DFT results

When a Fe_Zn center in ZnBe₃Se₄ (P4̄3m) is calculated with DFT-HSE06, the (+1/0) charge transition level above the VBM is 0.36 eV, the donor ionization energy (+1/0) is 3.20 eV, the acceptor ionization energy (0/-1) is 2.82 eV and the (0/-1) charge transition level below the CBM is 0.73 eV.

When a Be_B center in KNa₂BO₃ (Pmmn) is calculated with r2SCAN with HSE06 band edges (remark: further charges may be stable), the acceptor ionization energy (0/-1) is 2.38 eV and the (0/-1) charge transition level below the CBM is 2.30 eV.

We ran r2SCAN with HSE06 band edges on a Sm_Cd center in Ag₄CdSi₂S₇ (Cc) (remark: 4f levels left out) and found that its (+1/-1) charge transition level above the VBM is 2.10 eV and its (+1/-1) charge transition level below the CBM is 0.28 eV.

When a F_O center in MgMoTeO₆ (P2₁2₁2) (Wyckoff position 4c at (0.22, 0.67, 0.11)) is calculated with r2SCAN+rVV10 with HSE06 band edges, the (+1/0) charge transition level above the VBM is 3.27 eV, the donor ionization energy (+1/0) is 0.92 eV, the acceptor ionization energy (0/-1) is 3.49 eV and the (0/-1) charge transition level below the CBM is 0.70 eV.